Computed values

Calculations on orthorhombic Rh$_4$AgCu (Amm2) (on the lattice of Co4AgCu) with GGA-PBEsol yield a bulk modulus B of 499 GPa.
Calculations on hexagonal LaCuP (P6$_3$/mmc) with GGA-PBEsol yield a bulk modulus B of 107 GPa.
With GGA-PBEsol, we obtain for B2 CuTi (Pm$\bar{3}$m) a bulk modulus B of 142 GPa.
Calculations on Sr2Mg2ZnHg3Si4 (P1) with PET-OMAD-S (machine-learned potential) (remark: doubtful) yield a bulk modulus B of 55 GPa.
Calculations on TaMnPtRh (I-4m2) with PET-OMat-S (machine-learned potential) yield a bulk modulus B of 173 GPa.
With EAM (force field), we obtain for tetragonal NiCu$_6$Al (P4/mmm) a bulk modulus B of 94 GPa.
Calculations on AgSn5Sb4 (I4/mmm) with PET-OMat-S (machine-learned potential) yield a bulk modulus B of 51 GPa.
With GGA-PBEsol, we obtain for hexagonal ordered Mg$_{0.5}$Hg$_{0.5}$Se (P$\bar{6}$m2) a bulk modulus B of 53 GPa.